DFT results

When Hf4SO7 in P1 (under uniaxial strain of -2% in the [010] direction) is calculated with DFT-PBE (remark: doubtful), the electron effective mass is 1.02 m_e.

We ran DFT-PBE on Y6ScInN8 in P2/m ((001) in-plane biaxial strain of +1%, no out-of-plane cell relaxation) and found that its electron effective mass is 0.25 m_e.

When Ba2ZrTiO6 in P4/mmm ((001) in-plane biaxial strain of +3%, no out-of-plane cell relaxation) is calculated with DFT-PBE (remark: doubtful), the electron effective mass is 0.73 m_e.

We ran DFT-PBEsol on anatase (TiO2) ((100) in-plane biaxial strain of +3%, no out-of-plane cell relaxation) and found that its electron effective mass is 0.62 m_e. Measurements on unstrained TiO2 (anatase, I41/amd) find an electron mass of 1 m_e (single crystal).

We ran DFT-PBEsol on In2GeSiO7 in Cm (-2% biaxial strain in the (010) plane) and found that its electron effective mass is 0.30 m_e.

When KScHf2O6 in Amm2 is calculated with RPBE (remark: doubtful), the electron effective mass is 2.30 m_e.

We ran DFT-PBE on Cd2BiTaO6 in R-3 (under biaxial strain of -2% in the (0001) plane) (remark: doubtful) and found that its electron effective mass is 0.49 m_e.

We ran DFT-PBEsol on Y2GeO5 in C2/c (under biaxial strain of -2.4% in the (100) plane) and found that its electron effective mass is 0.46 m_e.